First-principles data

## Si(111) with singly terminated top-layer atoms (0.9 per nm² carrying F instead of Cl, any others keeping Cl), recoil ejection of SiF from the surface, whole SiF group kicked along the outward surface normal, 3 Si–Si bonds to the surface, group's Si atom 2.07 Å below the topmost atom, 1.15 nm² cell, 0 K
r²SCAN results
remark: Bader's method divides the host's own bonds unreliably
Bader partial charge on the recoil silicon atom before it is kicked: 0.77 e
average net atomic charge (Bader) per Si atom bonded to it before the recoil is applied: 0.08 e